DFT results

r2SCAN+D3(BJ) predicts that HfZrBr5Cl (Cm) has an atomic volume of 30.2 A^3/atom.

PBEsol gives Sr2PtRh3 (R-3m) a basal-plane ρλ of 12.80 10⁻¹⁶ Ω m², a product of resistivity and electron mean free path along the c direction of 12.88 10⁻¹⁶ Ω m², an isotropic Poisson ratio (VRH) of 0.312, a longitudinal wave velocity of the polycrystalline aggregate of 4.490 km s⁻¹, a vt (polycrystal) of 2.346 km s⁻¹ and a Debye temperature from elastic constants of 294.6 K.